According to vdW-DF3-opt2, Al8As3PSb4 (C2) (remark: doubtful: it includes the strain energy of another functional's geometry) has an energy of mixing from Al2AsSb and Al2PSb in the I-42d structure of 1.461 meV/atom.